Q: What does DFT-HSE06 give for Ba3CoO6 (C2/m) (remark: doubtful)?
A: The calculated band gap is 0.30 eV.

Q: What does DFT-PBEsol give for Sc4S3O3 (C2)?
A: The bulk modulus is 99 GPa.

Task: estimate the DFT-PBEsol result for NbSn2 (I4/mcm) (remark: doubtful).
Answer: resistivity times mean free path, ρλ (along c) 9.939 10⁻¹⁶ Ω m²

Q: What does v2-sregTM give for Rh2MnAl (P4/mmm)?
A: The calculated band gap is 0.00 eV.

Q: What does DFT-r2SCAN give for AuNiIn (F-43m)?
A: The lowest optical phonon at the zone centre (negative if imaginary) is 116.7 cm⁻¹.

Task: estimate the mBEEF result for Cu4Sn (I4/m) (+0.8% biaxial strain parallel to (001)).
Answer: density of states within about 0.2 eV of the Fermi level 0.242 states/eV per atom, energy relative to the unstrained cell -0.031 meV/atom and mean in-plane stress, positive in tension 0.324 GPa

Q: What does PBEsol+D3(BJ) give for CdHgSTe (Pmm2) (remark: doubtful: it includes the strain energy of another functional's geometry)?
A: The formation energy is -0.25 eV/atom.

Q: What does PET-OMAD-S (machine-learned potential) give for Mo6PtIr (Pm-3)?
A: The lowest optical phonon at the zone centre (negative if imaginary) is 88.00 cm⁻¹.

Task: estimate the DFT-r2SCAN result for Pb2Si (Imma).
Answer: formation energy 0.29 eV/atom

Q: What does r²SCAN+SOC give for SrLa2Se3 (P-3m1)?
A: The volume is 29.2 Å³/atom.

Q: What does DFT-PBEsol give for Fr5CuO2S (P4/mmm)?
A: The shear modulus (Hill average) is 6.92 GPa, the Young's modulus (Hill average) is 18.78 GPa, the elastic constant C11 is 36.61 GPa, the elastic constant C12 is 9.50 GPa and the elastic constant C13 is 15.99 GPa.

Q: What does PET-OMat-S (machine-learned potential) give for Re3Si4 (I4/mmm)?
A: The shear modulus (Hill average) is 112.5 GPa, the Young's modulus (Hill average) is 292.7 GPa, the elastic constant C11 is 419.3 GPa, the elastic constant C12 is 157.4 GPa, the elastic constant C13 is 146.6 GPa and the elastic constant C33 is 469.2 GPa.

Task: estimate the DFT-PBEsol result for Y3InCu4O8 (R-3m).
Answer: formation energy -2.11 eV/atom

Q: What does DFT (LDA) give for V4W (R-3m) (at a pressure of 12 GPa)?
A: The density of states within about 0.2 eV of the Fermi level is 1.241 states/eV per atom.

Task: estimate the optPBE-vdW result for CaPb2SnTe4 (P2/m) (+2.4% strain applied along the [001] axis).
Answer: energy relative to the unstrained cell 2.618 meV/atom and uniaxial stress, positive in tension 1.027 GPa

Q: What does DFT-HSE06 give for ScPdGa (Cmcm)?
A: The calculated band gap is 0.00 eV.